Calculated properties

When lithium mercury aluminum selenide (LiHg2AlSe4) (I-4) (biaxially strained by +1% in the (110) plane) is calculated with r²SCAN, the ΔE vs. the undeformed cell is 1.301 meV per atom and the average of the two in-plane principal stresses (tension taken as positive) is 0.793 GPa.
When MgZn3Se3Te (Amm2) (+3% biaxial strain in the (001) plane) is calculated with r²SCAN, the ΔE vs. the undeformed cell is 8.855 meV per atom and the average of the two in-plane principal stresses (tension taken as positive) is 1.832 GPa.
We ran WC on potassium niobium oxide (KNbO3) (Amm2) (biaxially strained by -2.4% in the (001) plane) and found that its ΔE vs. the undeformed cell is 17.14 meV per atom and its average of the two in-plane principal stresses (tension taken as positive) is -8.930 GPa.
We ran r²SCAN on Li5HF4 (R-3m) (biaxially strained by +3% in the (0001) plane) and found that its ΔE vs. the undeformed cell is 7.087 meV per atom and its average of the two in-plane principal stresses (tension taken as positive) is 4.481 GPa.
When MgHg4STe4 (I-4m2) (biaxially strained by +0.75% in the (001) plane) is calculated with MACE-MPA-0 (machine-learned potential), the ΔE vs. the undeformed cell is 0.478 meV per atom and the average of the two in-plane principal stresses (tension taken as positive) is 0.293 GPa.
When InAl3P2Sb2 (Cm) (biaxially strained by +1% in the (001) plane) is calculated with r2SCAN+SOC, the ΔE vs. the undeformed cell is 1.873 meV per atom and the average of the two in-plane principal stresses (tension taken as positive) is 1.151 GPa.
When InGaY2N4 (R3m) (+3.6% uniaxial strain along [11-20]) is calculated with r²SCAN, the ΔE vs. the undeformed cell is 6.975 meV per atom and the σ_uniaxial (tensile > 0) is 3.694 GPa.
We ran MACE-MPA-0 (machine-learned potential) on LuCuO2 (R-3m) (-1% biaxial strain in the (10-10) plane) and found that its ΔE vs. the undeformed cell is 2.463 meV per atom and its average of the two in-plane principal stresses (tension taken as positive) is -2.736 GPa.
When B2PSb (R3m) (uniaxial strain ∥ [11-20]: -1%) is calculated with SevenNet-l3i5+D3(BJ) (machine-learned potential), the ΔE vs. the undeformed cell is 0.787 meV per atom and the σ_uniaxial (tensile > 0) is -1.797 GPa.
We ran r2SCAN+SOC on AgCNS (R3m) (uniaxial strain ∥ [1-100]: +0.5%) and found that its ΔE vs. the undeformed cell is 0.013 meV per atom and its σ_uniaxial (tensile > 0) is 0.039 GPa.
When Ba5Te3SSe (Cm) (sheared by +1.8% between the [001] and [010] axes) is calculated with PBEsol, the ΔE vs. the undeformed cell is 1.103 meV per atom and the σ_shear is 0.513 GPa.
We ran MACE-MPA-0 (machine-learned potential) on intermetallic MnRh2Ga (Fm-3m) (+1.5% [001] uniaxial strain, lateral dimensions fixed) and found that its ΔE vs. the undeformed cell is 2.433 meV per atom and its σ_uniaxial (tensile > 0) is 3.634 GPa.
When chalcopyrite ZnSiP2 (I-42d) (biaxially strained by -1% in the (100) plane) is calculated with r²SCAN, the ΔE vs. the undeformed cell is 2.000 meV per atom and the average of the two in-plane principal stresses (tension taken as positive) is -1.652 GPa.
We ran revTPSS on B3P2Sb (P3m1) (+1.5% biaxial strain in (0001), no Poisson relaxation) and found that its ΔE vs. the undeformed cell is 6.515 meV per atom and its average of the two in-plane principal stresses (tension taken as positive) is 4.991 GPa.
We ran r²SCAN on gallium aluminum nitride (GaAl3N4) (R3m) (biaxially strained by -2% in the (0001) plane) and found that its ΔE vs. the undeformed cell is 14.56 meV per atom and its average of the two in-plane principal stresses (tension taken as positive) is -11.00 GPa.
We ran r²SCAN on barium lead oxide (BaPb3O4) (I4mm) (+1.5% [100] uniaxial strain, lateral dimensions fixed) and found that its ΔE vs. the undeformed cell is 1.679 meV per atom and its σ_uniaxial (tensile > 0) is 1.664 GPa.